Computed values

Crystal  Space group  Case  Functional  Remark  Result
Fe₅Ir  P4/mmm, #123  (101) facet, t_film = 10.7 Å  HSE06  doubtful: it includes the strain energy of another functional's geometry  specific surface energy 2.23 J/m2
MgSn2Sb2  Cmc21  (100) surface, 9.5 Å film  r2SCAN  -  WF 3.98 eV